* (2×2)-O/Ru(0001) (0.25 ML, hcp hollow), Cl atom (in Cl2Ge; bonded to Ge) of reacted GeCl4 (split into Cl2Ge (on O and Ru) and 2 × Cl (on Ru)), areal coverage of 0.99 per square nanometer: r2SCAN on r2SCAN+rVV10 geometries (remark: other products may be lower) Bader effective charge of chlorine in the ground state -0.50 e, q<sub>Bader</sub>(Cl) with the core hole (hole charge included) 0.07 e, extra electrons in the adsorbate's Bader volumes with the core hole relative to the ground state (overestimate of charge transfer) 0.73
* Si(100)-2×1 surface saturated with H–Si–Si–OH dimers, all oriented the same way within a row, Cl atom (bonded to Ta; one of 5 alike) of intact adsorbed TaCl5, areal coverage of 0.85 per square nanometer: r2SCAN on r2SCAN+rVV10 geometries Bader effective charge of chlorine in the ground state -0.57 e, q<sub>Bader</sub>(Cl) with the core hole (hole charge included) 0.05 e, extra electrons in the adsorbate's Bader volumes with the core hole relative to the ground state (overestimate of charge transfer) 0.12, peak-to-peak variation of the initial-state chlorine 2p3/2 shift among like atoms 0.45 eV